WNbS3Se (P2_1/m), nanosheet, layer number N = 1 | LDA (remark: doubtful: it includes the strain energy of another functional's geometry) | E_f: -0.99 eV atom⁻¹
Cu4PdPt4 (I4/mmm) | PBEsol | E_f: -0.08 eV atom⁻¹
Ir3Ca5S6O6 (P-62m) | PBEsol | E_f: -1.30 eV atom⁻¹
KAgReBr3Cl3 (P1) | MACE-MPA-0 (machine-learned potential) (remark: doubtful: it relaxed to a cell whose proportions differ from the given one's by over 8%) | E_f: -0.91 eV atom⁻¹
ordered Mg0.25Hg0.5Zn0.25S (P3m1) | PET-MAD-S 1.6 (machine-learned potential) | E_f: -0.76 eV atom⁻¹
MoNbAs4 (P2/m) | PET-OMat-S (machine-learned potential) | E_f: -0.36 eV atom⁻¹
Al3AgCo2 (P4/mmm) | PBEsol | E_f: -0.44 eV atom⁻¹
Nb2HfSb (Cmcm) | r²SCAN+SOC | E_f: -0.34 eV atom⁻¹
ordered Ta0.6Nb0.4C (Immm) | HSE06 (remark: doubtful: it includes the strain energy of another functional's geometry) | E_f: -0.73 eV atom⁻¹
PbAlCa4Ba2 (P-1) | HSE06 (remark: doubtful: it includes the strain energy of another functional's geometry) | E_f: -0.29 eV atom⁻¹
ordered Zn0.5Cd0.5S0.25Se0.25Te0.5 (Amm2) | PBEsol | E_f: -0.48 eV atom⁻¹
GaPtZr4 (I422) | PET-OMat-S (machine-learned potential) | E_f: -0.59 eV atom⁻¹
lanthanum lutetium oxide (R-3) | MACE-MPA-0 (machine-learned potential) | E_f: -3.68 eV atom⁻¹
Al3Ga3P2As4 (Pmm2) | PET-MAD-S 1.6 (machine-learned potential) | E_f: -0.56 eV atom⁻¹
ordered GaAs0.5Sb0.5 (P2_1) | PBEsol | E_f: -0.01 eV atom⁻¹
ordered Sn0.5Ge0.25Si0.25 (P2_1/m) | vdW-DF2 (remark: doubtful: it includes the strain energy of another functional's geometry) | E_f: 0.16 eV atom⁻¹